trigonal ordered Ba0.5Sr0.5Al1.5Ga0.5O4 [P3] | PBEsol+D3 (remark: doubtful: it includes the strain energy of another functional's geometry) | ΔH_mix relative to BaSrAl4O8 (P-31m) and BaSrGa4O8 (P-31m) 1.179 meV atom⁻¹